Simulation summary

antiparallel bilayer of WGe2N4 in AbBcBbA AcCbCcA stacking, sites labeled bottom to top, uppercase for anions and lowercase for cations by rev-vdW-DF2 (remark: not checked against measurements) => energy relative to AbBcBbA BaAcAaB stacking 82.38 meV per unit cell, vertical separation between the closest atomic planes of neighboring layers 3.445 Å
an antiparallel bilayer of MoGe2N4 with its upper layer shifted 5/12 of the cell's long diagonal from AbBcBbA AcCbCcA stacking, sites lettered from the bottom, anions in capitals, AbBcBbA BaAcAaB is at 1/3 by r2SCAN+rVV10 (remark: not checked against measurements) => energy relative to AbBcBbA BaAcAaB stacking 17.32 meV per unit cell, vertical separation between the closest atomic planes of neighboring layers 2.824 Å
bilayer of WSiGeN4 (N-Si-N-W-N-Ge-N from the bottom) on WSiGeN4 (N-Ge-N-W-N-Si-N from the bottom) in AbBcBbA CbBaBbC stacking, sites labeled bottom to top, uppercase for anions and lowercase for cations by rev-vdW-DF2 (remark: not checked against measurements) => energy relative to AbBcBbA BaAcAaB stacking 49.08 meV per unit cell, vertical separation between the closest atomic planes of neighboring layers 3.135 Å, interlayer shear mode of rigid layers 7.0 cm^-1, interlayer breathing mode frequency in the rigid-layer approximation 23.8 cm^-1